| compound | system | functional | remark | shortest bond from adsorbate N to surface Ti [angstrom] |
|---|---|---|---|---|
| NH3 on O-terminated TiN(111), with a full O layer occupying the next N layer's sites | molecular adsorption, coverage 1.08 nm⁻² | RPBE | the slab relaxes otherwise than in r2SCAN+rVV10; an idealized termination | 2.21 |